First-principles data

CoB (cobalt monoboride) (No. 221); r2SCAN meta-GGA (remark: without LO-TO splitting); highest Γ-point phonon frequency 362 1/cm
B1 strontium sulphide; DFT (PBE) (remark: without LO-TO splitting); highest Γ-point phonon frequency 173 1/cm [lab value: zone-centre TO phonon 185 cm⁻¹]
NiRuSi₂ (No. 123); PET-OMat-S (machine-learned potential) (remark: without LO-TO splitting); highest Γ-point phonon frequency 434 1/cm
W₂TaNb (No. 123); DFT (PBEsol) (remark: without LO-TO splitting); highest Γ-point phonon frequency 244 1/cm
VWC (No. 119); PET-OMAD-S (machine-learned potential) (remark: without LO-TO splitting); highest Γ-point phonon frequency 830 1/cm
BeSnS2 (P-4m2); DFT (PBEsol) (remark: without LO-TO splitting); highest Γ-point phonon frequency 512 1/cm
fluorite-type niobium dihydride (No. 225), +2.4% uniaxial strain along [001], other dimensions held; DFT (PBEsol) (remark: without LO-TO splitting); highest Γ-point phonon frequency 1263 1/cm
SnPdAuIn (No. 156); r2SCAN meta-GGA (remark: without LO-TO splitting); highest Γ-point phonon frequency 188 1/cm
Al₂GaPSb₂ (No. 156); DFT (PBEsol) (remark: without LO-TO splitting); highest Γ-point phonon frequency 410 1/cm
Na2HgS2 (I4/mmm); SevenNet-0 (machine-learned potential) (remark: without LO-TO splitting); highest Γ-point phonon frequency 390 1/cm
NiMo₃ (No. 221); PET-OMAD-S (machine-learned potential) (remark: without LO-TO splitting); highest Γ-point phonon frequency 243 1/cm
PtLi (No. 187); DFT (PBE) (remark: without LO-TO splitting); highest Γ-point phonon frequency 419 1/cm